With r2SCAN meta-GGA, we obtain for RbLa2Ti2TaO10 [P4mm] a theoretical density of 5.84 g/cm³, an E_hull (compound itself excluded from the hull) of 24 meV atom⁻¹ and a cohesive energy per atom of 6.77 eV/atom.
Calculations on Hg2ZnS3 [Cc, no. 9] with HSE06 hybrid DFT yield a calculated direct band gap of 1.16 eV, a calculated electronic band gap E_g with SOC included of 1.15 eV, a theoretical density of 6.57 g/cm³ and an E_hull (compound itself excluded from the hull) of 9 meV atom⁻¹.